First-principles data

formula	space group	system	functional	density of electronic states g(E) within roughly 0.2 eV on either side of the Fermi level [states/eV per atom]
tetragonal V2Se	P4/nmm, tetragonal	2D sheet, 1 layer thick	HSE06+D3(BJ)	0.612
trigonal In2GaP2As(11-20) slab	P-3m1, trigonal	9.5 Å thick layer	r2SCAN meta-GGA	0.297